We ran DFT-LDA on orthorhombic AuCd (Pnma) (remark: doubtful: it includes the strain energy of another functional's geometry) and found that its formation energy is -0.18 eV/atom. In experiments on AuCd (phase not stated), the formation enthalpy is -9.28 kcal/mol (298.15 K). When rhombohedral Ca2Pt3Sb (R-3m) is calculated with r²SCAN+D3(BJ), the calculated band gap is 0.00 eV. We ran AM05 on Rh2ZnMg (P4/mmm) and found that its density of states within about 0.2 eV of the Fermi level is 0.790 states/eV per atom and its mean Fermi velocity is 4.281 10⁵ m/s. We ran DFT-LDA on tetragonal MgCd2Sn (P4/mmm) and found that its volume is 21.3 Å³/atom. We ran r2SCAN meta-GGA on trigonal Cd2ZnSe2Te (P3m1) and found that its lowest optical phonon at the zone centre (negative if imaginary) is 31.10 cm⁻¹, its mean lattice thermal conductivity at 300 K is 6.683 W/(m K), its lattice thermal conductivity across the c axis at 300 K is 6.946 W/(m K), its lattice thermal conductivity along the c axis at 300 K is 6.157 W/(m K) and its mean lattice thermal conductivity at 300 K with a single isotope of each element is 6.827 W/(m K). When Hf2NiAl (Pmm2) is calculated with SCAN+rVV10, the formation energy is -0.30 eV/atom. We ran r2SCAN meta-GGA on monoclinic MgPb4Te2S2Se (C2/m) and found that its formation energy is -0.70 eV/atom. When AlB3N4 (P-43m) (-1.5% uniaxial strain along [111]) is calculated with PET-OMAD-S (machine-learned potential), the volume is 6.9 Å³/atom.